Calculated properties

* CuCo2(AsO4)2 [P-1, no. 2]: r²SCAN+U and HSE06 low-frequency dielectric constant 7.3
* Al5Sb3Se3 [Pmm2, no. 25]: r²SCAN and r²SCAN+rVV10 low-frequency dielectric constant 9.7
* MgAl2SiN4 [I-42m, no. 121]: r2SCAN low-frequency dielectric constant 8.1
* delafossite NdCuO2: r2SCAN low-frequency dielectric constant 11.6